Calculated properties

DFT-PBEsol run on Ti3Mo2Ni (P4/mmm, tetragonal) finished: elastic constant C33 = 282.3 GPa, elastic constant C44 = 26.74 GPa, Poisson's ratio (Hill average) = 0.403
DFT-PBEsol run on YRu4P2 (P4_2/mnm, tetragonal) finished: elastic constant C33 = 393.3 GPa, elastic constant C44 = 75.21 GPa, Poisson's ratio (Hill average) = 0.335, longitudinal speed of sound in a polycrystal = 6.266 km/s, transverse speed of sound in a polycrystal = 3.119 km/s, elastic Debye temperature = 426.0 K
DFT-PBEsol run on Hf2MoSi2 (P4/mbm) finished: elastic constant C33 = 279.1 GPa, elastic constant C44 = 147.8 GPa, Poisson's ratio (Hill average) = 0.234, longitudinal speed of sound in a polycrystal = 5.793 km/s, transverse speed of sound in a polycrystal = 3.415 km/s, elastic Debye temperature = 444.2 K
DFT-PBEsol run on MgRh6SiAs3 (P-6m2, hexagonal) finished: elastic constant C33 = 257.7 GPa, elastic constant C44 = 64.75 GPa, Poisson's ratio (Hill average) = 0.348
DFT-r2SCAN run on Co5Te6 (R-3) (remark: doubtful: a missing or small moment may come from starting with too little spin, or none) finished: elastic constant C33 = 135.9 GPa, elastic constant C44 = 52.78 GPa
DFT-PBEsol run on Y5AuSe4 (I4/m, tetragonal) finished: elastic constant C33 = 199.2 GPa, elastic constant C44 = 26.15 GPa, Poisson's ratio (Hill average) = 0.279, longitudinal speed of sound in a polycrystal = 4.533 km/s, transverse speed of sound in a polycrystal = 2.511 km/s, elastic Debye temperature = 290.8 K
DFT-HSE06 run on Zr4NbC5 (I4/mmm, tetragonal) finished: elastic constant C33 = 551.6 GPa, elastic constant C44 = 189.9 GPa, Poisson's ratio (Hill average) = 0.189
DFT-PBEsol run on SrMgIrO6 (P312, trigonal) finished: elastic constant C33 = 92.78 GPa, elastic constant C44 = 39.45 GPa, Poisson's ratio (Hill average) = 0.321, longitudinal speed of sound in a polycrystal = 4.875 km/s, transverse speed of sound in a polycrystal = 2.504 km/s, elastic Debye temperature = 348.7 K
DFT-PBEsol run on Rb2InBiI6 (R3) finished: elastic constant C33 = 12.76 GPa, elastic constant C44 = 7.82 GPa, highest zone-centre vibration of the computed cell = 107.5 cm⁻¹, Poisson's ratio (Hill average) = 0.351, longitudinal speed of sound in a polycrystal = 2.050 km/s, transverse speed of sound in a polycrystal = 0.982 km/s
DFT-PBEsol run on ScMoC2 (P63/mmc) finished: elastic constant C33 = 416.9 GPa, elastic constant C44 = 78.94 GPa, Poisson's ratio (Hill average) = 0.310, longitudinal speed of sound in a polycrystal = 8.042 km/s, transverse speed of sound in a polycrystal = 4.222 km/s, elastic Debye temperature = 635.4 K
DFT-r2SCAN run on scheelite-type calcium molybdate (I4_1/a, tetragonal) finished: elastic constant C33 = 133.9 GPa, elastic constant C44 = 37.70 GPa, Poisson's ratio (Hill average) = 0.292, longitudinal speed of sound in a polycrystal = 5.742 km/s, transverse speed of sound in a polycrystal = 3.111 km/s, elastic Debye temperature = 439.4 K; vs measured: C33 = 126.5 GPa (single crystal), C44 = 36.9 GPa (tetragonal 4/m, single crystal), Poisson's ratio = 0.29, longitudinal speed of sound = 5.601 km/s (tetragonal, single crystal, 298 K, Hill average of single-crystal constants, adiabatic, ultrasonic pulse), transverse speed of sound = 3.06 km/s (293 K, Hill average from single-crystal elastic constants), Debye temperature = 432.8 K (298 K, from elastic constants, Hill average from single-crystal elastic constants, ultrasonic pulse)
DFT-PBEsol run on Mg2Pd3Sb (P-3m1, trigonal) finished: elastic constant C33 = 204.1 GPa, elastic constant C44 = 29.68 GPa, Poisson's ratio (Hill average) = 0.365, longitudinal speed of sound in a polycrystal = 4.447 km/s, transverse speed of sound in a polycrystal = 2.051 km/s, elastic Debye temperature = 270.9 K
DFT-PBEsol run on HfZr3TiN5 (I4mm) finished: elastic constant C33 = 583.9 GPa, elastic constant C44 = 132.7 GPa, Poisson's ratio (Hill average) = 0.241
DFT-PBEsol run on BaGa3Al (I4mm, tetragonal) finished: elastic constant C33 = 94.05 GPa, elastic constant C44 = 46.48 GPa, Poisson's ratio (Hill average) = 0.240, longitudinal speed of sound in a polycrystal = 4.213 km/s, transverse speed of sound in a polycrystal = 2.465 km/s, elastic Debye temperature = 290.2 K
DFT-PBEsol run on Ga2GeTe (I-42d) finished: elastic constant C33 = 81.40 GPa, elastic constant C44 = 38.10 GPa, Poisson's ratio (Hill average) = 0.255, longitudinal speed of sound in a polycrystal = 4.135 km/s, transverse speed of sound in a polycrystal = 2.372 km/s, elastic Debye temperature = 263.9 K
DFT-r2SCAN run on Sc6PtS2 (P-62m, hexagonal) finished: elastic constant C33 = 129.8 GPa, elastic constant C44 = 64.50 GPa, Poisson's ratio (Hill average) = 0.377, longitudinal speed of sound in a polycrystal = 4.852 km/s, transverse speed of sound in a polycrystal = 2.157 km/s, elastic Debye temperature = 271.4 K
rVV10 run on Li2ThBr6 (P-31m, trigonal) finished: elastic constant C33 = 25.75 GPa, elastic constant C44 = 5.52 GPa, Poisson's ratio (Hill average) = 0.292
DFT-PBEsol run on Rh4Pt5 (I4/mmm, tetragonal) finished: elastic constant C33 = 413.0 GPa, elastic constant C44 = 144.0 GPa, Poisson's ratio (Hill average) = 0.320, longitudinal speed of sound in a polycrystal = 5.033 km/s, transverse speed of sound in a polycrystal = 2.591 km/s, elastic Debye temperature = 355.5 K
DFT-PBEsol run on Hf2WTiC4 (R3m, rhombohedral) finished: elastic constant C33 = 522.0 GPa, elastic constant C44 = 220.9 GPa, Poisson's ratio (Hill average) = 0.210, longitudinal speed of sound in a polycrystal = 6.840 km/s, transverse speed of sound in a polycrystal = 4.144 km/s, elastic Debye temperature = 611.5 K
DFT-PBEsol run on SrRhSn (P4/nmm) finished: elastic constant C33 = 67.09 GPa, elastic constant C44 = 22.88 GPa, Poisson's ratio (Hill average) = 0.270, longitudinal speed of sound in a polycrystal = 3.635 km/s, transverse speed of sound in a polycrystal = 2.040 km/s, elastic Debye temperature = 231.1 K
DFT-r2SCAN run on Cd2BiSbO6 (R3) finished: elastic constant C33 = 142.5 GPa, elastic constant C44 = 37.12 GPa, energy of mixing from CdBiO3 and CdSbO3 in the R3 structure = -145.1 meV/atom, Poisson's ratio (Hill average) = 0.346, longitudinal speed of sound in a polycrystal = 4.803 km/s, transverse speed of sound in a polycrystal = 2.332 km/s
DFT-r2SCAN run on V2MoSi (P4_2/mmc, tetragonal) finished: elastic constant C33 = 429.5 GPa, elastic constant C44 = 113.2 GPa, Poisson's ratio (Hill average) = 0.264, longitudinal speed of sound in a polycrystal = 7.543 km/s, transverse speed of sound in a polycrystal = 4.273 km/s, elastic Debye temperature = 595.4 K
DFT-PBEsol run on K2AgCoH6 (P-3m1) finished: elastic constant C33 = 145.3 GPa, elastic constant C44 = 5.73 GPa, Poisson's ratio (Hill average) = 0.268, longitudinal speed of sound in a polycrystal = 3.828 km/s, transverse speed of sound in a polycrystal = 2.154 km/s, elastic Debye temperature = 298.9 K
DFT-PBEsol run on CaRh2GaGe (I4mm, tetragonal) finished: elastic constant C33 = 162.4 GPa, elastic constant C44 = 46.87 GPa, Poisson's ratio (Hill average) = 0.304, longitudinal speed of sound in a polycrystal = 4.910 km/s, transverse speed of sound in a polycrystal = 2.605 km/s, elastic Debye temperature = 332.9 K
DFT-PBEsol run on Na2LiCoH6 (P-3m1) finished: elastic constant C33 = 70.38 GPa, elastic constant C44 = 7.34 GPa, Poisson's ratio (Hill average) = 0.203, longitudinal speed of sound in a polycrystal = 4.774 km/s, transverse speed of sound in a polycrystal = 2.914 km/s, elastic Debye temperature = 439.5 K
DFT-PBEsol run on ZrTiAs (I4/mmm, tetragonal) finished: elastic constant C33 = 279.9 GPa, elastic constant C44 = 72.51 GPa, Poisson's ratio (Hill average) = 0.279, longitudinal speed of sound in a polycrystal = 6.046 km/s, transverse speed of sound in a polycrystal = 3.347 km/s, elastic Debye temperature = 430.1 K
DFT-HSE06 run on Hf4AlC3 (P63/mmc) finished: elastic constant C33 = 333.3 GPa, elastic constant C44 = 143.2 GPa, Poisson's ratio (Hill average) = 0.174
DFT-PBEsol run on VW8 (I4/mmm, tetragonal) finished: elastic constant C33 = 533.1 GPa, elastic constant C44 = 137.9 GPa, Poisson's ratio (Hill average) = 0.293, longitudinal speed of sound in a polycrystal = 5.275 km/s, transverse speed of sound in a polycrystal = 2.852 km/s, elastic Debye temperature = 381.0 K
DFT-PBEsol run on YCoGa (P-62m, hexagonal) finished: elastic constant C33 = 138.0 GPa, elastic constant C44 = 57.01 GPa, Poisson's ratio (Hill average) = 0.339, longitudinal speed of sound in a polycrystal = 4.789 km/s, transverse speed of sound in a polycrystal = 2.363 km/s, elastic Debye temperature = 307.9 K
DFT-PBEsol run on CaLa2Pt2 (P4/mbm, tetragonal) finished: elastic constant C33 = 111.5 GPa, elastic constant C44 = 22.19 GPa, Poisson's ratio (Hill average) = 0.378, longitudinal speed of sound in a polycrystal = 3.287 km/s, transverse speed of sound in a polycrystal = 1.457 km/s, elastic Debye temperature = 166.4 K
DFT-PBEsol run on BaAuAgGe2 (I-4m2, tetragonal) finished: elastic constant C33 = 111.4 GPa, elastic constant C44 = 43.39 GPa, Poisson's ratio (Hill average) = 0.288, longitudinal speed of sound in a polycrystal = 3.679 km/s, transverse speed of sound in a polycrystal = 2.008 km/s, elastic Debye temperature = 237.7 K
DFT-PBEsol run on Au4Cu3 (I4/mmm, tetragonal) finished: elastic constant C33 = 169.7 GPa, elastic constant C44 = 70.26 GPa, Poisson's ratio (Hill average) = 0.427, longitudinal speed of sound in a polycrystal = 3.589 km/s, transverse speed of sound in a polycrystal = 1.283 km/s, elastic Debye temperature = 177.6 K